Within ωB97M-V/C-PCM//B3LYP-D4, the aqueous cleavage of the Zn-O bond of Zn(OH)(H2O)2-OZn(OH)(H2O)2 (a cluster model of an oxide of In, Ga, Zn or Sn, such as IGZO or ITO) by water (helped by NH3) (hydrolysis reaction, 3 additional explicit waters, etchant concentration 1 mol/L) (remark: this method missed its lab check; the metal has fewer neighbors than in many solids, so may react far more easily than its film; the metal may hold too few waters; ωB97M-V's barriers on metals are below measured ones; forms with a further bridge, which can be much lower, were left out) is found to have a ΔG‡ at 25 °C (maximum rise in G from the reactants or any prior on- or off-path minimum) of 68.6 kJ mol⁻¹ and a log10 of the Eyring rate constant per bond (s⁻¹) at 25 °C and 1 M etchant of 0.8.

Within ωB97M-V/SMD//B3LYP-D4, aqueous Si–C hydrolysis by H2O in SiC or SiCO modeled as a Si(CH₂SiH₃)(OH)₂-CH₂SiH₃ cluster (3 additional explicit water molecules, pure water, associative pathway, not the lowest one found) (remark: this method missed its lab check) is found to have a ΔG‡ at 25 °C (maximum rise in G from the reactants or any prior minimum) of 189.7 kJ mol⁻¹.

Within PBE0-D3(BJ)/SMD//B3LYP-D4, the aqueous-phase reaction of F⁻ with Ge(SiH₃)(OH)₂-H (SiGe cluster model) that breaks the Ge-H bond (associative attack at 1 molar etchant, with 3 more water molecules included explicitly) (remark: this method missed its lab check; ωB97M-V's barriers for Ge and SiGe are far above those from measured etch rates) is found to have a ΔG‡ at 25 °C (maximum rise in G from the reactants or any prior minimum) of 125.1 kJ mol⁻¹ and a log10 of the Eyring rate constant per bond (s⁻¹) at 25 °C and 1 M etchant of -9.1.

Within r²SCAN-D4/SMD//B3LYP-D4, water attack on the SiN_x model cluster SiH(OH)₂-NHSiH₃ in the aqueous phase with rupture of the Si–N bond (3 additional explicit water molecules, pure water, associative pathway, not the lowest one found) (remark: this method missed its lab check; ωB97M-V's Si-N barriers are far below those from measured etch rates) is found to have a ΔG‡ at 25 °C (maximum rise in G from the reactants or any prior minimum) of 70.5 kJ mol⁻¹.

Within PBE0-D3(BJ)/SMD//B3LYP-D4, the aqueous cleavage of the Si-N bond of Si(NH2)2F-NH2 (a cluster model of silicon nitride) by acid hydrolysis with H3O⁺ (3 further explicit waters, etchant at 1 mol/L, associative path) (remark: this method missed its lab check; ωB97M-V's Si-N barriers are far below those from measured etch rates) is found to have a ΔG‡ at 25 °C (maximum rise in G from the reactants or any prior on- or off-path minimum) of 45.8 kJ mol⁻¹ and a log10 of the Eyring rate constant per bond (s⁻¹) at 25 °C and 1 M etchant of 4.8.

the aqueous cleavage of the B-O bond of [B(OH)3-OSiH3]⁻ (a cluster model of borosilicate glass) by HF2⁻ (3 further explicit waters, etchant at 1 mol/L, dissociative path) was studied in DLPNO-CCSD(T)/CBS//B3LYP-D4 plus ωB97M-V/SMD solvation (remark: this method missed its lab check; continuum solvation is poor at so high a charge), where its ΔG‡ at 25 °C (maximum rise in G from the reactants or any prior minimum) equals 49.9 kJ mol⁻¹ and its log10 of the Eyring rate constant per bond (s⁻¹) at 25 °C and 1 M etchant equals 4.1.

the aqueous cleavage of the Si-O bond of Si(OSi(OH)3)2(OH)-OSi(OH)3 (a cluster model of SiO2) by F⁻ (3 further explicit waters, etchant at 1 mol/L, associative path) was studied in ωB97M-V/SMD//B3LYP-D4 (remark: this method missed its lab check), where its ΔG‡ at 25 °C (maximum rise in G from the reactants or any prior minimum) equals 57.6 kJ mol⁻¹, its log10 of the Eyring rate constant per bond (s⁻¹) at 25 °C and 1 M etchant equals 2.7 and its log10 k_Eyring (second order, per bond, k in L mol⁻¹ s⁻¹, dilute limit, 25 °C) equals 3.7.

the aqueous cleavage of the Ge-O bond of Ge(OH)3-OH by F⁻ (3 further explicit waters, etchant at 1 mol/L, associative path) was studied in ωB97M-V/C-PCM//B3LYP-D4 (remark: this method missed its lab check), where its ΔG‡ at 25 °C (maximum rise in G from the reactants or any prior minimum) equals 62.4 kJ mol⁻¹ and its log10 of the Eyring rate constant per bond (s⁻¹) at 25 °C and 1 M etchant equals 1.9.